SevenNet-0 (machine-learned potential) gives LuTaO4 (Pc) a shear modulus (Hill average) of 57.09 GPa, a Young's modulus (Hill average) of 149.4 GPa, a Poisson's ratio (Hill average) of 0.308, a longitudinal speed of sound in a polycrystal of 4.673 km/s, a transverse speed of sound in a polycrystal of 2.461 km/s and an elastic Debye temperature of 354.6 K.
LDA predicts that 2H-WSSe has a hole mass (harmonic mean over directions) of 0.715 m_e.
revPBE gives the Cu3Sn (100) surface (Pmmn) (8.7 Å thick) a work function of 4.42 eV.
PBEsol predicts that the (10-10) surface of Pt2Al3 (P-3m1) (3.7 Å film) has a work function of 4.62 eV.
PET-OMat-S (machine-learned potential) predicts that IrCuAl4 (I422) has an energy of formation of -0.41 eV per atom.
MACE-MPA-0+D3(BJ) (machine-learned potential) predicts that Nb substituting for Sn in Cs2SnBrI5 (I4mm) (1 in 4) has a substitution energy of -0.52 eV.
PBE gives SiGeO4 (P-421m) a volume of 8.9 Å³ per atom.
PET-OMat-S (machine-learned potential) gives BiSbMnFeO6 (R3) a volume of 13.0 Å³ per atom.
PBE predicts that a free-standing 2D crystal of Sc3Sb5Te12 (remark: doubtful: the cell and its end members may not have kept one structure) has an energy of mixing from Sc2Te3 and Sb2Te3 as such sheets of -4.512 meV/atom.
PBE gives Al on the Si site (AlSi) in SnGe4Si (P3m1) (substituted fraction x = 1/4) a lattice constant a of 4.145 Å, a lattice constant c of 10.23 Å, a mean distance from the doped site to its 4 nearest neighbours of 2.507 Å and a change in volume per atom of 0.398 %.
RPBE predicts that the Ca2NI (11-20) surface (R-3m) (3.8 Å thick) has an electron affinity of 1.87 eV.
PBEsol gives FeNiB2 (Amm2) a lattice constant a of 2.990 Å, a lattice constant b of 2.855 Å and a lattice constant c of 7.272 Å.
r²SCAN predicts that Br substituting for Te in PtBiTe (P213) (1 in 8) has a density of states within about 0.4 eV of the Fermi level of 0.406 states/eV per atom.
rev-vdW-DF2 predicts that a neutral In monovacancy (VIn) (next to 1 As and 3 Sb) in In2Ga2As3Sb (P3m1) (supercell size: 32 atoms) has a mean outward shift of the defect site's first shell of neighbours of -0.497 Å and a largest shift of a host atom of 0.533 Å.
PBE gives a free-standing 2D crystal of InGaO2 a lattice constant a of 3.280 Å and a height between the outermost atoms of 4.242 Å.
PBEsol+D3(BJ) predicts that a free-standing 2D crystal of MgAl2H8 (P-3m1) (1 layer thick) has an energy of formation of 0.07 eV per atom.
LDA gives La on the Ca site (LaCa) (next to 1 Ge and 3 Si) in Sr2Ca2SiGe (Pmn21) (substituted fraction x = 1/8) (remark: doubtful: it includes the strain energy of another functional's geometry) a substitution energy of 0.42 eV.
HSE06@PBE gives the (001) surface of Si (C2/m) (4.7 Å film, hydrogen-capped) an ionization potential of 5.69 eV.
vdW-DF2 predicts that the rutile VO2 (001) surface (P42/mnm) (5.7 Å thick) has a work function of 5.21 eV. In experiments on VO2 (P21/c), the work function is 4.81 eV.
PBE gives Pb on the Pt site (PbPt) in L11 PtPd (substituted fraction x = 1/16) (remark: doubtful) a density of states within about 0.4 eV of the Fermi level of 1.480 states/eV per atom.
HSE06@PBE gives the (11-20) surface of LiCl (P63mc) (13.7 Å film) a computed smallest direct gap of 7.114 eV. As measured, bulk LiCl (NaCl structure, Fm-3m) has a band gap of 9.4 eV.
LDA predicts that Cs2SnBr3Cl3 (Fmm2) (remark: doubtful) has a hole mass (harmonic mean over directions) of 0.871 m_e.
PBE+D3(BJ) predicts that NbWS4 (Cm) has a volume of 17.8 Å³ per atom.
r²SCAN predicts that the Sc3AlN4 (100) surface (I4/mmm) (6.6 Å thick) has an ionization potential of 3.73 eV.
HSE06@PBE predicts that the rhombohedral In2O3 (0001) surface (7.3 Å thick) has an ionization potential of 7.63 eV. As measured, In2O3 (Ia-3) has an ionisation energy of 8.15 eV.
PBE predicts that Nb on the W site (NbW) in WMoSi4 (P4/mmm) (substituted fraction x = 1/4) has a density of states within about 0.4 eV of the Fermi level of 0.188 states/eV per atom.
MACE-MPA-0 (machine-learned potential) predicts that BaZrAl4Si3Ge (Pm) has a shear modulus (Hill average) of 33.38 GPa, a Young's modulus (Hill average) of 86.42 GPa, a highest zone-centre vibration of the computed cell of 381.7 cm⁻¹, an energy of mixing from BaZrAl4Ge4 and BaZrAl4Si4 in the P2/m structure of 3.185 meV/atom, a Poisson's ratio (Hill average) of 0.294 and a longitudinal speed of sound in a polycrystal of 5.441 km/s.
PBEsol gives the RuNiSi4 (11-20) surface (R-3m) (3.9 Å thick) a surface energy of 1.48 J/m².
LDA predicts that a neutral Sc vacancy in ScAgSn (P31m) (27-atom cell) has a density of states within about 0.4 eV of the Fermi level of 0.426 states/eV per atom.
PBE gives Ge substituting for Al (site 2 of 2) in InGaAl2O6 (R3) (1 in 8) a substitution energy of 5.25 eV.
PBE+D3(BJ) gives a free-standing 2D crystal of InGaSe2 (P-3m1) (4L) an electron affinity of 4.72 eV.
LDA gives substitutional Zn on the B site in AlBSb2 (R3m, No. 160) (sublattice concentration 1/7) a density of states within about 0.4 eV of the Fermi level of 0.143 states/eV per atom.